At the LAK on r2SCAN geometries level, an In atom (bonded to 4 O; 3.47 Å from the defect) at an O vacancy holding two H (charge 0; as two H on metals; the missing O was bonded to 3 In; nearest metals In at 1.8 Å, In at 2.2 Å, In at 2.3 Å, In at 3.1 Å and In at 3.3 Å) in amorphous ternary oxide containing indium and zinc in a mole ratio of 5 to 1 (remark: such values missed their lab check, which had only other elements; a learned potential made the glass; includes a lasting rearrangement of the glass) shows a quadrupole coupling C_Q of ¹¹⁵In of -251 MHz. At the r2SCAN meta-GGA level, an In atom (bonded to 6 O; to 5 O without the defect; 3.58 Å from the defect) at an O vacancy (charge +2; the missing O was bonded to 2 In and 1 Ga; nearest metals Ga at 1.9 Å, In at 2.5 Å, In at 2.8 Å, In at 3.2 Å and In at 3.6 Å) in amorphous ternary oxide containing indium and gallium in a mole ratio of 2 to 1 (remark: such values missed their lab check, which had only other elements; a learned potential made the glass; includes a lasting rearrangement of the glass) shows a quadrupole coupling C_Q of ¹¹⁵In of -95 MHz and a field-gradient asymmetry η of 0.41. At the HSE06 on r2SCAN geometries level, an In atom (bonded to 5 O; 3.47 Å from the defect) at an O vacancy (charge +2; the missing O was bonded to 2 In and 1 Zn; nearest metals Zn at 1.7 Å, In at 2.5 Å, In at 2.6 Å, In at 3.4 Å and In at 3.5 Å) in a-In–Ga–Zn–O with cation ratio In:Ga:Zn = 10:1:1 (remark: such values missed their lab check, which had only other elements; a learned potential made the glass; the sign means little, as η is near 1) shows a quadrupole coupling C_Q of ¹¹⁵In of 104 MHz.